Simulation summary

Calculations on Zr2TeI2 [P63/mmc, #194] (scheme: MBD-FI, parts: layers) with HSE06+MBD-FI yield an interlayer binding energy (HSE06+MBD-FI) of 18.8 meV/Å^2.
With HSE06+MBD-FI (on r2SCAN+rVV10's structures, with its gain from restacking), we obtain for Nb5S8F2 [R3m, #160] (scheme: MBD-FI, parts: layers) an interlayer binding energy (HSE06+MBD-FI) of 9.7 meV/Å^2.
Calculations on tin sesquioxide [R-3, #148] (scheme: MBD-FI, parts: layers) with HSE06+MBD-FI (on r2SCAN+rVV10's structures) yield an interlayer binding energy (HSE06+MBD-FI) of 13.4 meV/Å^2.
Calculations on MnH4P2O6 [C2/c] (scheme: MBD-FI, parts: layers) with HSE06+MBD-FI (on r2SCAN+U+rVV10's structures) yield an interlayer binding energy (HSE06+MBD-FI) of 9.9 meV/Å^2.
Calculations on palladium ditelluride [P-3m1, #164] (scheme: MBD-FI, parts: layers) with HSE06+MBD-FI (on r2SCAN+rVV10's structures) yield an interlayer binding energy (HSE06+MBD-FI) of 46.7 meV/Å^2.
Calculations on Co2Al3Te8 [P-3m1] (scheme: MBD-FI, parts: layers) with HSE06+MBD-FI (on r2SCAN+rVV10's structures, with its gain from restacking) yield an interlayer binding energy (HSE06+MBD-FI) of 17.2 meV/Å^2.
Calculations on GaGe2Si15Te2 [Cmc21, #36] (scheme: MBD-FI, parts: layers) with HSE06+MBD-FI (on r2SCAN+D4's structures) yield an interlayer binding energy (HSE06+MBD-FI) of 14.1 meV/Å^2.
With HSE06+MBD-FI (on r2SCAN+rVV10's structures), we obtain for AlGaSe3 [P31c, #159] (scheme: MBD-FI, parts: layers) an interlayer binding energy (HSE06+MBD-FI) of 16.4 meV/Å^2.
Calculations on vanadium pentoxide [Pnma, #62] (scheme: MBD-FI, parts: layers) with HSE06+MBD-FI (on r2SCAN+U+rVV10's structures) yield an interlayer binding energy (HSE06+MBD-FI) of 12.9 meV/Å^2.
Calculations on bismuth disulfide [C2/m, #12] (scheme: MBD-FI, parts: layers) with HSE06+MBD-FI (on r2SCAN+rVV10's structures) yield an interlayer binding energy (HSE06+MBD-FI) of 20.2 meV/Å^2.
Calculations on MnH4P2O8 [C2/c, #15] (scheme: MBD-FI, parts: layers) with HSE06+MBD-FI (on r2SCAN+U+rVV10's structures) yield an interlayer binding energy (HSE06+MBD-FI) of 13.5 meV/Å^2.